{"compound": "CrScNa2Se4", "space_group": "P2/m", "method": "r2SCAN meta-GGA", "largest on-site spin moment [Bohr magnetons]": 3.091}
{"compound": "AgRhLa2Mg4", "space_group": "Amm2", "system": "neutral V_{La} (17-fold site), 32-atom host supercell, chemical potentials taken from the elemental phases", "method": "SevenNet-0 (machine-learned potential)", "E_f [eV]": 2.18}
{"compound": "TlHBr2", "space_group": "I4/mcm", "system": "(100) surface, 11.0 Å film", "method": "r2SCAN meta-GGA", "ionisation energy [eV]": 6.30}
{"compound": "(11-20) SnInSb surface", "space_group": "P3m1", "system": "thickness t = 8.6 Å", "method": "DFT (PBEsol)", "remark": "doubtful", "density of states within about 0.2 eV of the Fermi energy [states/eV per atom]": 0.304}
{"compound": "MoSi2-type AlCr2", "system": "Zr_{Cr}, 1 of 18 replaced", "method": "PBEsol+DMFT", "largest long-lived d-shell local moment in the paramagnetic state [Bohr magnetons]": 0.302, "maximum equal-time d-shell moment [Bohr magnetons]": 2.007}
{"compound": "Na5HCl2F2", "space_group": "C2/m", "method": "OFR2", "remark": "doubtful: it includes the strain energy of another functional's geometry", "E_f [eV atom⁻¹]": -1.84}
{"compound": "In2Ge2O7", "space_group": "Fd-3m", "system": "Te substituting for O (2-fold site), 1 in 28", "method": "MACE-MPA-0 (machine-learned potential)", "energy of substitution [eV]": 6.83}
{"compound": "KCuS", "space_group": "Pnma", "system": "(001) surface, 6.2 Å film", "method": "r2SCAN meta-GGA", "conduction band minimum below the vacuum level [eV]": 1.12}
{"compound": "SnAgFrF6", "space_group": "P312", "method": "HSE06 hybrid DFT", "lattice constant a [Å]": 6.168, "density [g cm⁻³]": 4.498, "mean nearest-neighbour (NN) spacing [Å]": 2.162, "average F nearest-neighbor distance [Å]": 1.976}
{"compound": "(100) Au6Pd2Ta surface", "space_group": "C2/m", "system": "thickness t = 11.7 Å", "method": "DFT (PBEsol)", "surface energy σ [J m-2]": 1.22}
{"compound": "ZnNiRhV", "space_group": "P4mm", "method": "DFT (PBEsol)", "incompressibility [GPa]": 203}
{"compound": "InPdTi", "system": "(10-10)-oriented film, thickness ≈ 8 Å, Zn substituted for the outermost In", "method": "HSE06 hybrid DFT", "computed band gap [eV]": 0.00}
{"compound": "ordered Sc0.625Al0.375N", "space_group": "P2/m", "system": "neutral V_{Sc} (site 2 of 4), 32-atom supercell", "method": "N12", "remark": "doubtful: the moment doesn't fit the electron count, so bands are partly filled on this k-mesh", "total magnetic moment per cell [Bohr magnetons]": 0.542, "largest on-site spin moment [Bohr magnetons]": 0.111}
{"compound": "(100) AgV2O6 surface", "space_group": "P-1", "system": "thickness t = 13.8 Å", "method": "PBEsol+U", "magnetization M [Bohr magnetons per atom]": 0.08}
{"compound": "Cu3NiMg2", "space_group": "R-3m", "system": "neutral V_{Mg}, 24-atom supercell", "method": "DFT-LDA", "density of states within about 0.4 eV of the Fermi energy [states/eV per atom]": 0.417}
{"compound": "In3P2As", "space_group": "Pm", "system": "Sb substituting for P (site 3 of 4), 25% Sb", "method": "B1WC", "remark": "doubtful: the run may have ended in a false, metastable or unconverged electronic or spin state", "computed electronic gap between occupied and empty levels [eV]": 0.136}
{"compound": "FeCr7Mn3Si5", "space_group": "R3m", "method": "MACE-MPA-0 (machine-learned potential)", "elastic-constant Debye temperature TD [K]": 466.9}
{"compound": "Ga4NiPd3", "space_group": "R3", "method": "WC", "density of states within about 0.4 eV of the Fermi energy [states/eV per atom]": 0.320}
{"compound": "(100) SnAuAs surface", "space_group": "C2", "system": "thickness t = 6.7 Å", "method": "r2SCAN meta-GGA", "work function φ [eV]": 4.47}
{"compound": "Au2PdTi", "space_group": "Pmmn", "method": "EAM (force field)", "volume per atom [Å^3/atom]": 16.9}
{"compound": "Al3GaInSb5", "space_group": "Imm2", "method": "DFT (PBEsol)", "min. optical phonon freq. at Γ (imag. as negative) [cm⁻¹]": 37.81}
{"compound": "HfZrNb2Si2", "space_group": "I4mm", "system": "(100) surface, 5.7 Å film", "method": "r2SCAN meta-GGA", "surface energy σ [J m-2]": 2.47}
{"compound": "Ba2ScPd4Sb3", "space_group": "C222", "system": "Rb substituting for Ba, 1 in 6", "method": "OFR2", "density of states within about 0.4 eV of the Fermi energy [states/eV per atom]": 0.562}
{"compound": "(110) CoFe4Si surface", "space_group": "P4/mmm", "system": "thickness t = 7.9 Å", "method": "r2SCAN meta-GGA", "work function φ [eV]": 4.82}
{"compound": "(100) Pt8Ti surface", "space_group": "I4/mmm", "system": "thickness t = 4.1 Å", "method": "HSE06 hybrid DFT", "remark": "doubtful: it includes the strain energy of another functional's geometry", "surface energy σ [J m-2]": 2.39}
{"compound": "(100) MnCaF6 surface", "space_group": "C2/m", "system": "thickness t = 7.8 Å", "method": "r2SCAN meta-GGA", "ionisation energy [eV]": 9.19}
{"compound": "AlPtMo5Ti", "space_group": "Pmm2", "system": "neutral V_{Ti}, 32-atom supercell", "method": "r2SCAN meta-GGA", "density of states within about 0.4 eV of the Fermi energy [states/eV per atom]": 0.862}
{"compound": "GaPt5Mg", "space_group": "P4/mmm", "system": "Al_{Ga}, 1 of 4 replaced", "method": "r2SCAN meta-GGA", "density of states within about 0.4 eV of the Fermi energy [states/eV per atom]": 0.695}
{"compound": "LaYSbBi", "space_group": "R3m", "system": "Zr_{La}, 14.3% Zr substitution", "method": "BEEF-vdW", "density of states within about 0.4 eV of the Fermi energy [states/eV per atom]": 0.230}
{"compound": "Ni2Pd3Co2", "space_group": "R3m", "method": "SevenNet-l3i5 (machine-learned potential)", "remark": "without LO-TO splitting", "maximum zone-center phonon frequency (no LO-TO splitting) [cm⁻¹]": 338}
{"compound": "ordered Zr0.75Ti0.25N", "space_group": "Cmmm", "system": "neutral V_{Ti}, 32-atom supercell", "method": "HSE06 hybrid DFT", "density of states within about 0.4 eV of the Fermi energy [states/eV per atom]": 0.258}
{"compound": "(001) PtNbGe surface", "space_group": "Pnma", "system": "thickness t = 15.0 Å", "method": "DFT (PBEsol)", "density of states within about 0.2 eV of the Fermi energy [states/eV per atom]": 0.626}